{"formula": "SrCaSn (1 0 2) surface", "sg": "No. 62", "xc": "r2SCAN meta-GGA", "γ_surf [J/m^2]": 0.7}
{"formula": "CaLa8Sc7O24", "sg": "P-1", "case": "(201) surface", "xc": "DFT (PBEsol)", "work function [eV]": 5.8}
{"formula": "KLa20Ag3S32", "sg": "I-4", "xc": "r2SCANh", "theoretical band gap in the presence of spin-orbit coupling [eV]": 2.55, "crystallographic density Dx [g cm⁻³]": 5.16, "ΔE vs. competing phases [meV/atom]": 20}
{"formula": "Na2B2Se7", "sg": "No. 15", "xc": "HSE06 hybrid DFT", "theoretical minimum direct energy gap [eV]": 2.59, "theoretical band gap in the presence of spin-orbit coupling [eV]": 2.48}
{"formula": "Ba2Mg3F10", "sg": "C2/m", "case": "(001) surface", "xc": "r2SCAN meta-GGA", "γ_surf [J/m^2]": 0.8}
{"formula": "Tb2PdAl4Ge2", "sg": "No. 139", "xc": "r2SCAN meta-GGA", "incompressibility [GPa]": 96}
{"formula": "Zr5SiSb2", "sg": "I4/mcm", "xc": "r2SCAN+rVV10", "net magnetization [μB per atom]": 0.0}
{"formula": "ScZr2N3", "sg": "Immm", "xc": "RPBE", "energy of hydrogen adsorption with the revised Perdew–Burke–Ernzerhof (RPBE) functional [eV]": 0.00, "energy of chlorine adsorption with the revised Perdew–Burke–Ernzerhof (RPBE) functional [eV]": -2.04, "ΔE_H* − ΔE_Cl* (RPBE) [eV]": 2.05}